Task: estimate the r²SCAN+SOC result for Ta2Mo3 in I4/mmm.
Answer: volume per atom 16.4 A^3/atom